When hexagonal Al2Cu3Ca (space group P6/mmm, No. 191) is calculated with r2SCAN, the states at the Fermi level per eV per atom of its element (Ca 3d) is 0.49, the states at the Fermi level per eV per atom of its element (Cu 3d) is 0.078 and the states at the Fermi level per eV per atom of its element (Al 3p) is 0.40.
We ran r2SCAN+U on Cd2CoO4 (space group P21/c) and found that its distance to the next valence band of its spin is 0.00 eV.
When Mg2VCl6 (space group C2/m) is calculated with r2SCAN+U+rVV10, the mean Bader charge (Mg) is 1.74 e, the mean Bader charge (V) is 1.44 e and the mean Bader charge (Cl) is -0.82 e.
When monoclinic BeBaCl4 (space group P21/m, No. 11) is calculated with r2SCAN+rVV10, the volume is 27.5 Å³ per atom.
We ran r2SCAN+rVV10 on cubic La3CBi (space group Pm-3m, No. 221) and found that its reflectance (450 nm) is 35 %, its reflectance (550 nm) is 26 %, its reflectance (633 nm) is 28 % and its reflectance (650 nm) is 30 %.
We ran r2SCAN on orthorhombic AcCaAsH2 (space group Cmcm, No. 63) and found that its band centre from the valence band top (filled shells, As 4p) is -1.91 eV, its electrons per atom (filled shells, H 1s) is 1.2 and its band centre from the valence band top (filled shells, H 1s) is -4.18 eV.
When trigonal NiSrTeO6 (space group P312, No. 149) is calculated with r2SCAN + SOC, the valence spin splitting is 56 meV and the conduction spin splitting is 5 meV.
We ran r2SCAN on hexagonal HfLaB4 (space group P6/mmm, No. 191) and found that its reflectance (450 nm) is 48 %, its reflectance (550 nm) is 51 %, its reflectance (633 nm) is 48 % and its reflectance (650 nm) is 47 %.
When the 193Ir nuclear gamma resonance (NGR) spectrum of cubic Ga4Ir4Sr3 (space group I-43m, No. 217) is calculated with r2SCAN, the isomer shift against Ir metal (Ir) is 0.01 mm/s.
When tetragonal Al3Au4ScLa2 (space group P-4m2, No. 115) is calculated with r2SCAN, the permittivity at 633 nm (ε1) is -4.7 and the permittivity at 633 nm (ε2) is 17.
We ran r2SCAN on orthorhombic SnLa2S5 (space group Pbam, No. 55) and found that its bulk over shear modulus is 2.08, its longitudinal sound speed is 5.03 km/s, its transverse sound speed is 2.72 km/s, its mean sound speed is 3.04 km/s, its Debye temperature is 319 K and its minimum lattice thermal conductivity is 0.73 W/(m K).
We ran r2SCAN on Mg14ZnAl (space group Amm2) and found that its states at the Fermi level per eV per atom of its element (Zn 3d) is 0.006 and its states at the Fermi level per eV per atom of its element (Al 3p) is 0.51.
When FeAs2 (space group Pnnm) is calculated with r2SCAN, the energy above hull is 0.0 meV/atom, the cohesive energy is 3.60 eV/atom and the density is 7.59 g/cm³. Experimentally, it has a density of 7.477 g/cm³ (loellingite, X-ray density).
When trigonal Sc3YC2S2 (space group P3m1, No. 156) is calculated with r2SCAN, the gap slope with pressure is -21.3 meV/GPa, the calculated gap slope with log volume is 2.70 eV, the calculated least direct gap slope with log volume is 2.16 eV and the hydrostatic bulk modulus is 127 GPa.
We ran r2SCAN on tetragonal Zn2NbTi9 (space group P4/mmm, No. 123) and found that its states at the Fermi level per eV per atom of its element (Ti 3d) is 1.20, its states at the Fermi level per eV per atom of its element (Nb 4d) is 0.62 and its states at the Fermi level per eV per atom of its element (Zn 3d) is 0.022.
We ran r2SCAN on MgInSn2 (space group P4/mmm) and found that its plasma frequency is 9.06 eV, its rms Fermi velocity is 13.1 ×10⁵ m/s, its resistivity times mean free path is 8.38 ×10⁻¹⁶ Ω m², its lowest plasma frequency is 8.05 eV, its highest plasma frequency is 9.53 eV and its resistivity times mean free path along best axis is 7.74 ×10⁻¹⁶ Ω m².
We ran r2SCAN on orthorhombic Cu9Mg3Y2 (space group C222, No. 21) and found that its unscreened plasma energy of free electrons is 4.65 eV, its least unscreened plasma energy over polarisations is 4.39 eV, its lowest plasmon is 12.53 eV, its plasmonic quality −ε1/ε2 at 633 nm is 1.1, its sunlight absorbed by an opaque piece is 30 % and its daylight through a 10 nm film is 36 %.
We ran r2SCAN+U on trigonal Sn2Fe10NiBa2O22 (space group P-3m1, No. 164) and found that its volume is 11.8 Å³ per atom.
When monoclinic ordered Ga0.5Al0.5 (space group C2/m, No. 12) is calculated with r2SCAN, the elastic constant (C46) is -4.0 GPa.
When cubic Ir3Fe (space group Pm-3m, No. 221) is calculated with r2SCAN, the mean Bader basin volume (Fe) is 9.0 Å³ and the mean Bader basin volume (Ir) is 15.4 Å³.
We ran r2SCAN on CaNi2RhB (space group P4/mmm) and found that its field gradient Vzz (Ca) is 1.30 ×10²¹ V/m², its field gradient's asymmetry (Ca) is 0.00, its quadrupole coupling size (Ca) is 1.28 MHz, its highest NQR line (Ca) is 0.275 MHz, its field gradient Vzz (Ni) is 2.07 ×10²¹ V/m² and its field gradient's asymmetry (Ni) is 0.56.
We ran r2SCAN shifted to the HSE06 gap on Cs2Ni3S4 (space group Fmmm) and found that its refractive index at long wavelengths is 2.34, its electronic permittivity is 5.46, its refractive index at 589 nm is 2.53, its birefringence at long wavelengths is 0.187, its birefringence at 589 nm is 0.219 and its onset of direct absorption at 1 per μm is 2.83 eV.
When rhombohedral SnK2Te3O12 (space group R-3m, No. 166) is calculated with r2SCAN shifted to the HSE06 gap, the refractive index at 589 nm (across c) is 1.82 and the refractive index at 589 nm (along c) is 1.85.
When tetragonal Sn2AgPtLa (space group P4/nmm, No. 129) is calculated with r2SCAN, the energy of formation is -0.78 eV per atom.